crystal	space group	system	method	result
NaSn$_2$As$_2$	R$\bar{3}$m, rhombohedral	+1% biaxial strain in the (0001) plane, other dimensions held	r²SCAN+D3(BJ)	D(E) averaged from about 0.2 eV below to about 0.2 eV above E$_F$ 0.306 states/eV per atom
Zn$_3$AsSb	Pm$\bar{3}$m, cubic	-	GGA-PBEsol	heat of formation 0.43 eV atom⁻¹
HfTiSi$_4$	F222, orthorhombic	-	GGA-PBE	crystal density 6.148 g/cc; average nearest-neighbour interatomic distance 2.597 Å; length of lattice vector a 4.935 Å; unit-cell parameter b 8.451 Å; lattice parameter c 8.773 Å; avg. NN distance at the Hf site (10 neighbors) 2.755 Å
Sr$_2$TiRuO$_6$	P4/mmm, tetragonal	+1.5% biaxial strain in the (001) plane	GGA-PBE	V/N 12.5 Å³ per atom